Computed values

Q: What does LDA give for a (001)-oriented surface of barium platinum boride BaPt2B2 (#139)?
A: The work function is 1.95 eV.